Calculated properties

formula; system; theory; remark; Sr 3d core-level binding energy shift relative to substitutional Sr on the Hf site in charge state -2 [eV]; initial-state Sr 3d binding-energy shift with respect to the Sr_Hf defect with charge -2 [eV]; final-state contribution to the Sr 3d core-level shift relative to Sr on the Hf site in charge state -2 [eV]
monoclinic hafnium(IV) oxide; N_O–Sr_Hf, charge -1, on the O site with 3 Hf at 2.04 to 2.14 Å, atom: Sr with 6 O at 2.27 to 2.64 Å and 1 N at 2.68 Å, part of the defect; r2SCAN ΔSCF; such values missed their lab check, which had only other elements; 1.32; 1.29; 0.03